DFT results

the second transition state in the aqueous oxidation of the Ge-Si bond of Ge(SiH3)3-SiH3 (a cluster model of SiGe) by H2O2 with HF (3 further explicit waters, etchant at 1 mol/L, its parts already together, multistep oxidation; at this point: Ge-O forms, Ge-Si breaks, O-O breaks and 2 H transfers) was studied in ωB97M-V/SMD//B3LYP-D4, where its Ge-Si Wiberg bond order (bond to the leaving group) equals 0.71, its intrinsic atomic orbital charge on the central Ge equals -0.31 e, its intrinsic atomic orbital charge on the leaving Si equals 0.68 e and its Ge-O Wiberg bond order (forming bond) equals 0.14. Within ωB97M-V/SMD//B3LYP-D4, the intermediate in the aqueous oxidation of the Ge-Si bond of Ge(GeH3)(SiH3)(OH)-SiH3 (a cluster model of SiGe) by peracetic acid (3 further explicit waters, etchant at 1 mol/L, multistep oxidation; at this point: with the bond whole) is found to have a Ge-Si Wiberg bond order (bond to the leaving group) of 0.86, an intrinsic atomic orbital charge on the central Ge of 0.25 e and an intrinsic atomic orbital charge on the leaving Si of 0.61 e. the first transition state in the aqueous oxidation of the Ge-Si bond of GeH(SiH3)(OH)-SiH3 (a cluster model of SiGe) by H2O2 with NH3 (3 further explicit waters, etchant at 1 mol/L, its parts already together, multistep oxidation; at this point: Si-O forms and H transfer) was studied in ωB97M-V/SMD//B3LYP-D4, where its Ge-Si Wiberg bond order (bond to the leaving group) equals 0.96, its intrinsic atomic orbital charge on the central Ge equals 0.46 e and its intrinsic atomic orbital charge on the leaving Si equals 0.46 e.